crystal  symmetry  system  theory  remark  result
rhombohedral Sb2Te3  R-3m  interstitial Ti  r2SCAN+rVV10  the spin is unsure; a lower state may be missing  no. of unpaired electrons for defect charge +3 1; μ_Ti in the PAW sphere at defect charge state q = +3 0.83 μB
a-InGaZnO4 cooled at a rate of 270 × 10¹² K/s  -  O atom (bonded to 3 In; 2.09 Å from the defect) at an O vacancy holding two H (charge +2; as one H on metal and a hydroxyl; the missing O was bonded to 1 In, 1 Ga and 2 Zn; nearest metals Ga at 1.8 Å, Zn at 2.1 Å, In at 2.3 Å, Zn at 2.5 Å and Zn at 3.3 Å)  LAK on r2SCAN geometries  such values missed their lab check; a learned potential made the glass  ¹⁷O quadrupole coupling constant (C_Q) 4.03 MHz
wurtzite GaN  -  vacancy-assisted diffusion of substitutional Sc on Ga sites, path: the lowest for long-range travel within one plane, charge -3  HSE06 hybrid DFT  not checked against measurements  migration energy 2.33 eV
a-In–Ga–Zn–O with cation ratio In:Ga:Zn = 1:1:2  -  Zn atom (neighbours O at 1.92, 1.97 and 2.04 Å; H at 1.67 Å; nearest metal In at 3.07 Å; 1.67 Å from the defect) at an O vacancy holding one H (charge -1; as H on metal; the missing O was bonded to 3 In and 1 Zn; nearest metals Zn at 1.9 Å, In at 2.2 Å, In at 2.6 Å, In at 3.1 Å and Zn at 3.7 Å)  LAK ΔSCF on r2SCAN geometries  not checked against measurements; a learned potential made the glass; metals trap two of the electrons, and in HSE06 such forms are almost never as stable as charge +1; includes a lasting rearrangement of the glass; without the cell's charged background, about 0.2 eV higher per unit of positive charge  Zn 2p binding energy relative to the average for zinc in the defect-free film 0.28 eV
W(110) with adsorbed CH3N(C)CH3  -  -  RPBE//rev-vdW-DF2  the same calculation in rev-vdW-DF2 missed its lab check  E_f [CH4(g)/NH3(g)/H2(g) reference] 3.13 eV
otherwise bare Si(001)-(2×1)  -  reaction SnH2* → SnH* + H* (decomposition of an adsorbed fragment; the group's H moves to a surface Si atom that is bonded to its site) bridging neighbouring atoms of two dimers in one row (Si and Si), 2.36 nm² supercell  transition-state theory on HSE06-D3(BJ)//r2SCAN+rVV10  r2SCAN+rVV10 missed its lab check on barriers; a state with two lone dangling bonds may have a lower, spin-polarized form  log k (base 10, s⁻¹), 400 °C 8.7; log k (base 10, s⁻¹), 600 °C 9.7; log k (base 10, s⁻¹), 800 °C 10.3; log k (base 10, s⁻¹), 1000 °C 10.7
hydrogenation of hfac* by H2O2* to hfacH* and OOH* on Rh(111)  -  Hhfac: hexafluoroacetylacetone (enol), hfac: hexafluoroacetylacetonate  r2SCAN+rVV10//rev-vdW-DF2  the same calculation in rev-vdW-DF2 missed its lab check; a lower minimum lies just before the saddle; the slab's lower magnetic state isn't used  E_act vs. separately adsorbed reactants 0.14 eV
clean AlN(10-10) surface  -  Si atom (in C3H9Si; bonded to 3 C, and to N of the surface) of reacted SiMe4 (split into C3H9Si (on Al and N) and CH3 (on Al)), surface coverage 1.08 nm⁻²  HSE06 ΔSCF on r2SCAN+rVV10 geometries  not checked against measurements; other products may be lower  core-level Si 2p3/2 binding-energy shift (relative to Si bonded to 4 C in gaseous SiMe4) 0.12 eV
clean RuAl(110) surface  -  O atom (in C8H10O2Ru; bonded to C, and to Ru of the surface; one of 2 alike) of reacted tricarbonyl(2,3-dimethylbutadiene)ruthenium (split into C8H10O2Ru (on Al and Ru) and CO (on Ru)), surface coverage 1.00 nm⁻²  RPBE ΔSCF on r2SCAN+rVV10 geometries  not checked against measurements; other products may be lower  work-function-corrected O 1s binding-energy shift (φ of the adsorbate-free surface added) relative to C-bound O in the free Ru(dmbd)(CO)3 molecule -3.67 eV
*CHNH2 → *CHNH + *H on t-MoSi2(112) (tetragonal phase, Si-terminated)  -  -  harmonic transition-state theory on r2SCAN+rVV10//rev-vdW-DF2  the same calculation in rev-vdW-DF2 missed its lab check on barriers  log10(k_rev/s⁻¹) at 300 °C, per site at unit coverages 1.5
reaction Ta((CH3)3CN)(N(CH3)2)3(g) + 2 SiHCl3(g) → TaSi2(s) + CH3C(CH2)CH3(g) + 2 CH3NCH2(g) + 2 HCN(g) + 3/2 H2(g) + 6 HCl(g)  -  -  optB88-vdW//rev-vdW-DF2  this method missed its lab check, putting depositions too far uphill  reaction energy from total electronic energies 11.80 eV; Gibbs free energy of reaction at 200 °C and 1 bar partial pressure of each gas 4.21 eV; Gibbs free energy of reaction at 300 °C and 1 bar partial pressure of each gas 2.86 eV; Gibbs free energy of reaction at 400 °C and 1 bar partial pressure of each gas 1.50 eV
aqueous conversion of [Ni(NH2O)(H2O)5]⁺ (octahedral, triplet, ligand bound by 1 amine N) to [Ni(NH2O)(H2O)4]⁺ (octahedral, triplet, ligand bound by 1 O on N and 1 amine N)  -  balanced by liquid water; ligand, in any protonation state: hydroxylamine  r2SCAN-D4/SMD//B3LYP-D4 with no outer waters  not checked against measurements  ΔG°(25 °C) 5.7 kJ mol⁻¹
amorphous Si3N4 with one added Y atom  -  q = +1, ensemble mean over amorphous models, lowest-energy site in each  r2SCAN meta-GGA  this method missed its lab check; a learned potential made the glass; the guest binds to a flaw of the glass in some cells  distance from Y to its nearest neighbor 2.27 Å
monoclinic (P21/c) Hf0.5Zr0.5O2 with Ba on 3.12% of the cation sites and compensating vacancies on 1.56% of the O sites  -  stress-free, one quasi-random Zr16Hf15BaO63 cell  GGA-PBEsol  not checked against measurements  ΔE vs. Pca2_1 -39.2 meV per formula unit
a-In–Ga–Zn–O with cation ratio In:Ga:Zn = 5:1:3  -  O atom (bonded to 2 In and 2 Zn at 1.97 to 2.22 Å), melt-quench model no. 1, without defects  LAK on r2SCAN geometries  such values missed their lab check; a learned potential made the glass  ¹⁷O quadrupole coupling constant (C_Q) -2.26 MHz
fluorinated w-ZnO(10-10) (11.9 F/nm²)  -  reaction Zn(SCH3)2* → Zn vacancy + Zn(SCH3)2(g) at a top Zn atom (originally bonded to 4 F and 1 O), 1.34 nm² supercell  RPBE//r2SCAN+rVV10  not checked against measurements; the surface is metastable, as it has a lower form  desorption energy (E_des) of the etch product 1.31 eV
gaseous AlH(NEtMe2)⁻  -  doublet, in loosely held pieces, anion of: (ethyldimethylamine)hydridoaluminium  ωB97X-D3(BJ)  more diffuse functions might bind the anion more; the ion is at best metastable  ZPE correction 4.195 eV
clean Ru(0001)  -  reaction [C2H4S2]H* + Ru(EtCp)2 → [C2H4S2]Ru(EtCp)* + EtCpH (Ru(EtCp)2 = bis(ethylcyclopentadienyl)ruthenium) at a full inhibitor layer of 1,2-ethanedithiol (bound by ethanedithiol → C2H5S2* + ½ H2; 3.2 per nm²), 1.57 nm² supercell, gas pressure 10 Pa  transition-state theory on rev-vdW-DF2//r2SCAN+rVV10  not checked against measurements; other bonds change too; with estimated vibrations  log10 of the net rate per site in s⁻¹ at 150 °C, for this reaction in the absence of competing ones -14.9; log10 of the net rate per site in s⁻¹ at 250 °C, for this reaction in the absence of competing ones -12.4; log10 of the net rate per site in s⁻¹ at 350 °C, for this reaction in the absence of competing ones -10.6
gaseous Zr(NHMe)(OMe)3  -  name: trimethoxo(methylamido)zirconium  B2GP-PLYP-D3(BJ)//ωB97X-D3(BJ)  not checked against measurements; the ion is at best metastable  adiabatic electron affinity E_ea -0.51 eV; anion VDE 0.52 eV
amorphous Si3N4 with 4.3×10¹⁴ cm⁻² NH2 and 4.3×10¹⁴ cm⁻² NH  -  tetrakis(dimethylamido)hafnium adsorbed on a full inhibitor layer of butanoic acid (bound by nPrCOOH + NH2* → C4H7O2* + NH3; 4.3 per nm²), 1.16 nm² supercell, gas pressure 10 Pa  transition-state theory on HSE06-D3(BJ)//r2SCAN+rVV10  not checked against measurements; one patch of a glass that a learned potential made; the slab has a lower form; with estimated vibrations  log10 of the equilibrium fractional coverage by the intact molecule at 250 °C, ignoring reactions -8.6
free-standing (010) slab of polar orthorhombic (Pca21) Hf0.5Zr0.5O2 with 2 cation layers  -  c-axis polarization, plane-by-plane Hf/Zr alternation, top and bottom each with 2 × (2 F in place of one O) per 27 Å² cell  LDA on r2SCAN+rVV10 geometries  not checked against measurements; it may have no barrier to the lower form; rough, as the bare film leaves this phase; only metastable  reaction energy relative to the bare film per O replaced by 2 F, consuming HF and releasing H2O (negative if favorable) -2.286 eV
bare Cu(111)  -  intact adsorbed AsH3, coverage 1.14 per nm²  r2SCAN on r2SCAN+rVV10 geometries  -  Φ_(surface+adsorbate) 4.10 eV
Zr-substituted In2O3 (Ia-3, 6.25% of the In sublattice, dopant concentration 1.9×10²¹ cm⁻³)  -  charge-neutral periodic doping, site bonded to 6 oxygen atoms, cell fixed to the undoped r2SCAN lattice, dopant site symmetry 2, no spin-orbit interaction  HSE06 on r2SCAN geometries  this method missed its lab check; another form is close in energy, and other methods may prefer it  E_F − E_V 4.286 eV; energy upshift ΔE of the fundamental absorption edge 1.725 eV; optical effective mass of the conduction electrons 0.446 m_e; plasma energy E_p without background dielectric screening 2.43 eV
YAG (Al5Y3O12)  Ia-3d  S dopant on an O site (SO), under the most favourable growth conditions for the dopant, Δμ_S = 0 eV and Δμ_O = -2.56 eV relative to the elemental phases  r2SCAN with HSE06 band edges  not checked against measurements  defect formation energy at the valence band maximum (q = +2) -1.01 eV; defect formation energy at the valence band maximum (q = +1) 0.99 eV; defect formation energy at the valence band maximum (q = 0) 2.76 eV; ΔH_f (E_F = E_VBM + E_g/2) 2.76 eV